Calculated properties

Compound	Space group	System	Functional	Remark	Highest zone-center phonon [cm⁻¹]
Co3Ni intermetallic	Pm-3m	at 4.5 GPa	MEAM (force field)	without LO-TO splitting	293
ordered In0.5Ga0.5As0.25Sb0.75	P-4m2	-	rev-vdW-DF2	doubtful: the cell isn't fully relaxed; without LO-TO splitting	214
yttrium indium nitride Y3InN	Pm-3m	-	PBEsol	without LO-TO splitting	418
ordered SnS0.4Se0.4Te0.2	R3m	-	PBEsol	without LO-TO splitting	210
ordered Sn0.5Ge2.5Nb2	R3m	-	r²SCAN	without LO-TO splitting	257
ZrPtGa intermetallic	P63/mmc	ε_[11-20] = +0.75%, uniaxial	PET-MAD-S 1.6 (machine-learned potential)	without LO-TO splitting	255
Mo5Ru3 intermetallic	Cmmm	-	HSE06	without LO-TO splitting	249
ReMo2Mn intermetallic	F-43m	-	PBEsol	not the ground state; without LO-TO splitting	219
cobalt aluminum germanide Co2AlGe2	P-3m1	(0001) biaxial strain, ε = +1%	HSE06	without LO-TO splitting	344
CoAu2CuSn2 intermetallic	Immm	-	PBEsol	not the ground state; without LO-TO splitting	199
ordered Hg0.2Zn0.8S0.2Se0.8	R3m	(10-10) biaxial strain, ε = -0.5%	r²SCAN	without LO-TO splitting	320
BaSrSbI	R3m	-	optB88-vdW	without LO-TO splitting	127